Q: What does r2SCAN give for interstitial copper in monoclinic HfO$_2$ (q = +1) (remark: such values missed their lab check, which had only other elements; the frozen core may make Hf's shifts 10 to 20% too large)?
A: The initial-state Hf 4f core-level binding energy shift relative to the pristine crystal for an atom 3.3 Å from the defect center is 0.30 eV.